First-principles data

reaction Ru(dmpd)2(g) + 28 H2O(g) → Ru(s) + 14 CO2(g) + 39 H2(g), dmpd: 2,4-dimethylpentadienyl by RPBE//rev-vdW-DF2 (remark: this method missed its lab check, putting depositions too far uphill) → E_elec(products) − E_elec(reactants) 12.03 eV, ΔG_rxn (200 °C, each gas at 1 bar) -7.34 eV, ΔG_rxn (300 °C, each gas at 1 bar) -9.93 eV, ΔG_rxn (400 °C, each gas at 1 bar) -12.63 eV
Al adatom defect on a suspended 1T-ZrSe2 monolayer by r2SCAN+rVV10 + spin-orbit coupling (remark: such values missed their lab check) → (2+/1+) thermodynamic transition level above the valence band edge 0.07 eV, (2+/1+) thermodynamic transition level below the conduction band edge 0.62 eV, (+2/+1) transition level referenced to vacuum -5.76 eV
amorphous HfO2 with 6.7 OH per nm², reaction SiMe3(NEt2) → SiMe3* + NEt2* (SiMe3(NEt2) = (diethylamino)trimethylsilane), 1.19 nm² cell, gas at 10 Pa by transition-state theory on optB88-vdW//r2SCAN+rVV10 (remark: r2SCAN+rVV10 missed its lab check on sticking probabilities; one patch of a glass that a learned potential made; with estimated vibrations) → log10 of the first-order rate constant for reaction of the adsorbed species, in s⁻¹, at 250 °C -5.7
clean (110) facet of W, reaction SiPh(OMe)3 → SiPh(OMe)2* + OMe* (SiPh(OMe)3 = trimethoxy(phenyl)silane), 10 Pa gas pressure, 1.13 nm² cell by transition-state theory on optB88-vdW//r2SCAN+rVV10 (remark: r2SCAN+rVV10 missed its lab check on sticking probabilities; crowded by its periodic images) → log10 of the first-order rate constant for reaction of the adsorbed species, in s⁻¹, at 250 °C 7.5
free pair of neutral manganese and barium atoms, ΔE = E_pair − ΣE_atom, lowest electronic state identified by scalar-relativistic CCSD(T) (remark: not checked against measurements) → potential energy of interaction with the atoms 0.9 Å apart 251.9 eV, potential energy of interaction with the atoms 1 Å apart 156.0 eV, potential energy of interaction with the atoms 1.1 Å apart 99.46 eV, potential energy of interaction with the atoms 1.2 Å apart 65.04 eV, potential energy of interaction with the atoms 1.3 Å apart 42.24 eV, potential energy of interaction with the atoms 1.4 Å apart 27.63 eV
vacancy-compensated Ca-doped HfO2 (monoclinic, P21/c) with 6.25% Ca on cation sites and 3.12% vacancies on O sites, Hf30Ca2O62 SQS supercell, one configuration, matched to the polar phase's (111) plane at +2% biaxial strain, own lowest-energy orientation by r2SCAN+rVV10 → average dynamical charge of Ca, Born (transverse) 2.55 e, average dynamical charge of Hf, Born (transverse) 5.09 e, average dynamical charge of O, Born (transverse) -2.54 e
SiH3SiH2 on Ni/Si-terminated NiSi(111) with preadsorbed Cp (1.9 nm⁻²), lateral cell area: 1.54 nm² by RPBE//rev-vdW-DF2 (remark: the same calculation in rev-vdW-DF2 missed its lab check on clean surfaces; the clean surface's cell may differ in width) → weakening of adsorption relative to the clean surface (positive if weaker) 0.00 eV
gas-phase reaction CH3C(O)CHO → OCHCO + CH3 by a collision-limit estimate on ωB97M(2)//PBE0-D3(BJ) with Lindemann falloff (remark: not checked against measurements) → log10 of the upper-bound first-order rate constant (s⁻¹) at 300 °C under 100 Pa of N2 -13.4
Pd2B (Pnnm, No. 58), at the r2SCAN equilibrium geometry, lattice constants ordered c < a < b by r2SCAN + Boltzmann transport with a constant relaxation time (remark: this method missed its lab check on Hall coefficients for a constant mean free path; so anisotropic that a polycrystal's value can lie far from the mean) → low-field ordinary Hall constant at 295 K for a field applied along the a direction (positive if hole-like) 1.80 ×10⁻¹⁰ m³/C, ordinary low-field Hall coefficient RH for B ∥ b at 295 K (negative for electrons) -0.197 ×10⁻¹⁰ m³/C, ordinary Hall coefficient R0 in the low-field limit (T = 295 K, H ∥ c, negative for electrons) 1.11 ×10⁻¹⁰ m³/C, orientationally averaged weak-field ordinary Hall coefficient at 295 K 0.906 ×10⁻¹⁰ m³/C
structural model 2 of SiO2 on (001)-oriented Si, mean line of the regular O atoms inside the amorphous SiO2 in a stack by HSE06 ΔSCF (remark: one small model of the interface) → O 1s core-level binding energy referenced to the Si VBM, calibrated against one measured line 532.24 eV
NiAl (Pm-3m, No. 221), vacancy-assisted Si migration, Al-site species + V_Al pair, chemical-potential range cut off by elemental precipitation or spontaneous vacancies, stability against other compounds not imposed by optB86b-vdW on r2SCAN geometries (remark: the same calculation in r2SCAN missed its lab check; an upper bound; diffusion in real samples may be far faster) → diffusion activation energy at the equilibrium vacancy concentration under Ni-rich conditions 2.47 eV, diffusion activation energy at the equilibrium vacancy concentration under Al-rich conditions 3.53 eV
amorphous In-Ga oxide (In:Ga = 1:1), In atom (bonded to 5 O; 2.65 Å from the defect) at interstitial H (charge +1; as a hydroxyl; nearest metals In at 2.7 Å, Ga at 2.7 Å, In at 2.7 Å, Ga at 2.8 Å and In at 2.9 Å) by HSE06 on r2SCAN geometries (remark: such values missed their lab check, which had only other elements; a learned potential made the glass; includes a lasting rearrangement of the glass; the sign means little, as η is near 1) → QCC C_Q for In-115 186 MHz
the gas-phase dissociation iPr-fmd → (CH3)2CHNCHNC(CH3)2 + H, parent molecule: the neutral radical of the N,N'-diisopropylformamidinato ligand by ωB97M-V//ωB97X-D3(BJ) (remark: not checked against measurements) → ΔE_diss(0 K) 1.42 eV
one N atom replacing one O atom in amorphous In-Zn oxide (In:Zn atomic ratio 1:1), averaged over sites by r2SCAN (remark: a learned potential made the glass; not checked against measurements, and a related check on crystals missed) → V_O filling energy per ½N2 (charge 0 vacant, -1 occupied, εF at the CBM, negative if energy is released) 1.04 eV, V_O filling energy per ½N2 (charge +2 vacant, -1 occupied, εF at the CBM, negative if energy is released) 1.74 eV
amorphous Si3N4 with 4.3 NH2 and 4.3 NH per nm², (cyclopentadienyl)tris(dimethylamido)zirconium adsorbed, 1.16 nm² cell by ωB97M-V//r2SCAN+rVV10 (remark: not checked against measurements; one patch of a glass that a learned potential made; the slab has a lower form) → E_ads of the molecule (negative = bound) -1.22 eV
+2 charged peroxide defect (self-trapped holes) in amorphous Ga2O3, on atoms within a few Å of an O site at the top of the valence band, originally bonded to Ga at 1.76 Å, Ga at 1.83 Å by r2SCAN (remark: a learned potential made the glass; not checked against measurements, and a related check on crystals missed; a single hole may be bound too weakly; one site in one model) → effective electron–electron correlation energy U -0.51 eV
dual cation-doped m-ZrO2 (P21/c) with La on 3.12% and Ga on 3.12% of cation sites and charge-compensating vacancies on 1.56% of O sites, relaxed lattice parameters and positions (zero stress), one Zr30LaGaO63 SQS, no configurational averaging by HSE06 (remark: not checked against measurements) → smallest pseudocubic lattice constant 5.155 Å, intermediate-length cell edge in the pseudocubic setting 5.194 Å, longest cell edge in the pseudocubic setting 5.338 Å
C54 TiSi2 (Fddd, No. 70), migration of the Ge_Si–V_Si pair, path: the lowest for long-range travel along one line by r2SCAN (remark: not checked against measurements) → migration energy barrier 0.79 eV
GaF3(01-12) + 1 GaF3 unit, reaction Ga(CH3)3* → Ga(CH3)3(g) at the added Ga atom (originally bonded to 6 F), A = 2.01 nm² per surface cell by RPBE//r2SCAN+rVV10 (remark: not checked against measurements; a state may be metastable) → energy cost of releasing the etch product from the surface into the gas phase 0.82 eV
the reaction SiHOCH(CH2N(CH3)2)(CH3)* → dmap* + SiH* on Cu(111), dmap: 1-dimethylamino-2-propoxide by r2SCAN+rVV10//rev-vdW-DF2 (remark: not checked against measurements) → ΔE_rxn (species adsorbed separately) 0.46 eV
hydroxylated α-Al2O3(0001) surface (15.3 bridging OH nm⁻²), reaction O-SiMe3* + ZnEt2 → O-ZnEt* + SiMe3Et (inhibitor's displacement; following O-H* + SiMe3(NMe2) → O-SiMe3* + HNMe2; the grafted Si is bonded to one O of the surface), lateral cell area of 1.37 nm² by transition-state theory on ωB97M-V//r2SCAN+rVV10 (remark: not checked against measurements; a lower path may exist) → lg(k/s⁻¹), adsorbed state → TS, at 100 °C -38.5, lg(k/s⁻¹), adsorbed state → TS, at 200 °C -27.6, lg(k/s⁻¹), adsorbed state → TS, at 300 °C -20.5, lg(k/s⁻¹), adsorbed state → TS, at 400 °C -15.5
gaseous SiI4, name: silicon tetraiodide by ωB97X-D3(BJ) → Hirshfeld charge on Si 0.15 e, Hirshfeld charge q(I) per atom -0.04 e
TaN (P-6m2), WC-type structure, in shear on (11-22) along [-1-123], other stresses relaxed by r2SCAN → τ_true(γ = 1.4%) 4.22 GPa, τ_true(γ = 3.5%) 10.7 GPa, τ_true(γ = 7%) 22.0 GPa, τ_true(γ = 10.5%) 33.5 GPa, τ_true(γ = 14%) 44.8 GPa, τ_true(γ = 17.5%) 55.7 GPa
gaseous Mo(CO)3(PH3), name: tricarbonyl(phosphine)molybdenum by ωB97M-V//ωB97X-D3(BJ) → cation relaxation energy (E_relaxed − E_neutral geometry) -0.38 eV, ΔE_relax (anion, neutral geometry → anion geometry) -0.09 eV